* AuGa (Pnma), (100) surface, 6.2 Å film: LDA density of states within about 0.2 eV of the Fermi level 0.355 states/eV per atom
* SnHf3O8 (No. 3): r2SCAN formation energy -3.39 eV/atom
* AuGaGeTe2Se2 (No. 5): MACE-MPA-0 (machine-learned potential) volume 28.9 Å³/atom
* MnFe3 (No. 12), (010) facet, 7.2 Å slab: LDA (remark: doubtful) density of states within about 0.2 eV of the Fermi level 1.693 states/eV per atom
* BiSbS3 (No. 8): rev-vdW-DF2 hole mass (harmonic mean over directions) 1.775 m_e
* ZnSnAsP (No. 9), (010) facet, 4.1 Å slab: r2SCAN+rVV10 ionization potential 5.41 eV
* HfGeO4 (Cmmm), (100) surface, 6.5 Å film: vdW-DF2 electron affinity 6.61 eV
* ordered MoS0.5SeTe0.5 (No. 11), nanosheet, 2 monolayers: PBE computed smallest direct gap 1.339 eV
* ZrSnSe4, substitutional In on the Sn site (InSn) in a sheet, 1 in every 6 substituted: PBEsol computed gap between filled and empty levels 0.000 eV
* ordered Hg0.2Zn0.8S0.6Se0.4 (No. 8), neutral Se-on-S antisite defect (SeS) (site 3 of 3), calculated in a cell of 30 atoms: PBEsol mean outward shift of the defect site's first shell of neighbours 0.087 Å, largest shift of a host atom 0.097 Å
* Ba2HF3 (No. 160), substitutional Se on the F site (SeF) (site 3 of 3), 1 in every 12 substituted: PBEsol substitution energy 6.36 eV
* rock-salt HfN (Fm-3m), (001) surface, 15.9 Å film: optB88-vdW density of states within about 0.2 eV of the Fermi level 0.317 states/eV per atom
* Heusler MnNi2Sb (Fm-3m), (110) surface, 4.2 Å film: LDA mean distance to the nearest neighbour 2.443 Å, distance between the film's outermost nuclei 2.614 Å, shortest distance between two atoms 2.409 Å
* trirutile MgTa2O6, neutral Mg vacancy (VMg), calculated in a cell of 36 atoms: SCAN (remark: doubtful: the moment doesn't fit the electron count, so bands are partly filled on this k-mesh) net spin moment of the cell 1.037 μB, largest spin moment on one atom 0.064 μB
* FeOCl (No. 13), substitutional Sn on the Fe site (SnFe), 1 in every 12 substituted: rev-vdW-DF2 (remark: doubtful: the moment doesn't fit the electron count, so bands are partly filled on this k-mesh) net spin moment of the cell 4.359 μB, largest spin moment on one atom 3.654 μB
* Hf3TaNb2N6 (No. 156): r2SCAN density of states within about 0.4 eV of the Fermi level 0.278 states/eV per atom
* Ta2NbP3 (No. 189), (10-10) facet, 14.8 Å slab: r2SCAN work function 4.26 eV
* InGa2B2P5 (No. 119): PBEsol transverse speed of sound in a polycrystal 3.901 km/s, elastic Debye temperature 499.3 K
* orthorhombic PtSi (Pnma), neutral Pt vacancy, 32-atom cell, Si-rich: PBEsol formation energy 0.35 eV
* IrCu (No. 187), (11-20) facet, 4.0 Å slab: PBEsol work function 4.59 eV
* TiFeB2 (No. 31), neutral Fe-on-Ti antisite defect (FeTi), calculated in a cell of 32 atoms: PBE (remark: not the ground state) mean outward shift of the defect site's first shell of neighbours -0.038 Å, largest shift of a host atom 0.070 Å
* Sc2TaNbO8 (I-4): MACE-MPA-0 (machine-learned potential) volume 11.3 Å³/atom
* TaW (No. 65), (010) facet, 13.9 Å slab: PBE surface energy 2.73 J/m2
* WMoSe3Te (P3m1): LDA computed widest gap near the Fermi level 0.716 eV, computed gap between filled and empty levels 0.716 eV
* GeC3Si6 (No. 8): PBE (remark: doubtful: the cell and its end members may not have kept one structure) energy of mixing from Ge2Si3 and C2Si3 in the Cm structure -89.66 meV/atom
* CdI2, substitutional Al on the Cd site (AlCd) in a sheet, +2.25% in-plane biaxial strain, 25% Al doping: PBE (remark: doubtful) net spin moment of the cell 0.078 μB, largest spin moment on one atom 0.021 μB
* CoB, (100) film, about 8 Å thick, with Ni for the outermost Co: PBE computed band gap 0.00 eV
* Mo6PtAl (No. 200), neutral Pt-on-Al antisite defect (PtAl), 32-site supercell, all Δμ = 0 relative to the elemental phases: PBE formation energy 0.71 eV
* wurtzite MgSe (P63mc), (10-10) surface, 14.6 Å film: PBE+D3(BJ) electron affinity 3.57 eV
* La3YSe4 (No. 221): LDA density of states within about 0.4 eV of the Fermi level 0.531 states/eV per atom, highest zone-centre vibration of the computed cell 204.0 cm⁻¹, energy of mixing from LaSe and YSe in the Fm-3m structure 29.01 meV/atom
* β-Sn3N4, (0001) facet, 5.2 Å slab: r2SCAN electron affinity 5.62 eV
* ordered Sn0.5Si0.5O2 (No. 31), (100) facet, 4.4 Å slab: PBEsol ionization potential 6.88 eV